With RPA+ on HSE06's orbitals, we obtain for vacancy-assisted diffusion of substitutional nitrogen on oxygen sites in rocksalt magnesium monoxide (charge state +1) (remark: this method missed its lab check) a 3D migration barrier of 2.47 eV.
Calculations on Br$_{\mathrm{i}}$ diffusion in β-trisilicon tetranitride (charge state -1) with RPA+ on HSE06's orbitals (remark: In this method r2SCAN's two structures are level within 0.03 eV, so they probably aren't its own minimum and saddle, and its own barrier may be higher; this method missed its lab check) yield an E$_{mig}$ for diffusion along [0 0 1] of 0.01 eV.
Calculations on Te$_{\mathrm{i}}$ diffusion in ordered Hg$_{0.5}$Cd$_{0.5}$Te in P-4m2 (path: the easiest) with HSE06 on a learned potential's paths yield a migration barrier of 0.02 eV.
Calculations on Ta$_{\mathrm{i}}$ diffusion in bixbyite indium sesquioxide (charge state +5) with RPA+ on r2SCAN's orbitals (remark: In r2SCAN a form with the displaced host atom further from the guest, or the host further rearranged, lies up to 1.2 eV below the lowest compact form; this method missed its lab check) yield a 3D migration barrier of 1.62 eV.
With r2SCAN on a learned potential's paths, we obtain for In migration by the vacancy mechanism in hexagonal InGaO3 in P63/mmc (charge: 3, path: the easiest) a migration barrier of 2.39 eV.
With HSE06, we obtain for S$_{\mathrm{i}}$ diffusion in corundum aluminium oxide (charge state +2) a 3D migration barrier of 2.26 eV.
Calculations on N$_{\mathrm{i}}$ diffusion in β-gallia (charge state +3) with r²SCAN (remark: this method missed its lab check) yield an E$_{mig}$ for diffusion along [0 1 0] of 0.66 eV.
With HSE06, we obtain for vacancy-assisted diffusion of substitutional scandium on calcium sites in fluorite-type calcium difluoride (charge state -1) a 3D migration barrier of 2.12 eV and a maximum saddle-point energy of jumps in which the solute moves of 2.12 eV.
Calculations on O$_{\mathrm{i}}$ diffusion in orthorhombic GdTiO$_{3}$ (ion charge: -2, path: the easiest) with r2SCAN+U on a learned potential's paths yield a migration barrier of 0.46 eV.
With r²SCAN, we obtain for Hf$_{\mathrm{i}}$ diffusion in wurtzite beryllium monoxide (charge state +4) a migration energy barrier E$_{m}$ parallel to the (0 0 1) plane of 2.05 eV and an upper-bound estimate of the three-dimensional migration energy barrier of 2.12 eV.
With RPA+ on HSE06's orbitals, we obtain for Ti migration by the interstitial mechanism in HfO2 (polar orthorhombic, charge +2, unpaired electrons: 2) (remark: r2SCAN's barrier changed by +0.40 eV from the smaller supercell to the larger, so it may not be converged in the cell's size; If the spin changes on the way, to 0 unpaired electrons, the barrier in r2SCAN could be as low as 2.57 eV; In earlier runs, with structures that HSE06 relaxed itself, its barrier was 2.74 eV, so r2SCAN's may not suit this or the later methods; this method missed its lab check) an E$_{mig}$ for diffusion along [0 0 1] of 2.83 eV.
With RPA+ on HSE06's orbitals, we obtain for interstitial vanadium diffusion in zincblende gallium monoarsenide (charge state +2, unpaired electrons: 3) a 3D migration barrier of 1.47 eV.
With CCSD(T) embedded in RPA+, we obtain for Cl$_{\mathrm{i}}$ diffusion in wurtzite gallium mononitride (charge state +1) (remark: this method missed its lab check) a 3D migration barrier of 1.18 eV.
Calculations on Co migration by the vacancy mechanism in CoRu in Pmma (path: the easiest) with r2SCAN on a learned potential's paths yield a migration barrier of 1.78 eV.
Calculations on H$_{\mathrm{i}}$ diffusion in zincblende gallium(III) antimonide (charge state +1) with RPA+ on r2SCAN's orbitals yield a 3D migration barrier of 0.52 eV.
Calculations on Be$_{\mathrm{i}}$ diffusion in monoclinic zirconium oxide (charge state +2) with r²SCAN yield a migration barrier height along [0 0 1] of 0.57 eV, an upper-bound migration barrier for 2D percolation within the (1 0 0) plane of 0.75 eV and an upper-bound estimate of the three-dimensional migration energy barrier of 2.86 eV.